Simulation summary

With r2SCAN+rVV10, we obtain for ZrNb2S7 (P21/m) a shear modulus of 23 GPa and an E-modulus of 58 GPa. Calculations on La₂OTe₂ (#12) with r²SCAN yield a magnetic moment of 0.00 μB/atom. With G0W0 with spin-orbit coupling, we obtain for GaSi4C4N (C2) a calculated band gap of 2.80 eV. With the study of doping limits (r2SCAN+rVV10, against HSE06's band edges), we obtain for ordered Sn₀.₅Ge₀.₅Te (#160) a Fermi-level limit for hole doping, measured upward from the top of the valence band of -0.53 eV and an n-type doping limit below the conduction band minimum of 0.61 eV. Calculations on Rb5K2Ag8V5O20 (C2) with r2SCAN+rVV10 yield a volume per atom of 16.0 Å³/atom. With HSE, we obtain for ZnAl2As2Te (C2221) a calculated band gap of 2.29 eV. Calculations on CuLiP₂N₄ (#20) with r²SCAN yield a calculated band gap of 3.11 eV. Calculations on Li₃NbS₄ (lithium niobium sulfide) (#121) with r2SCAN+rVV10 yield a shear modulus of 12 GPa and an E-modulus of 33 GPa. With r²SCAN, we obtain for the Li-Pd-Zn compound Li₂PdZn (#216) a ΔHf of -0.42 eV/atom. With r²SCAN, we obtain for the Sc-Hf-Re-Al compound ScHfRe₃Al (#164) a mean E_vac for a set of vacancies of 3.47 eV. Calculations on the (110) facet of Al₂Ta₂GeSi (#38) with r²SCAN yield a work function Φ of 4.30 eV. Calculations on Ba₂₃Sr₆CuO₃₀ (barium strontium copper oxide) (#1) with PBE0 (remark: the magnetic order is undecided) yield a max. atomic moment of 0.66 Bohr magnetons and a saturation magnetization of 0.01 T.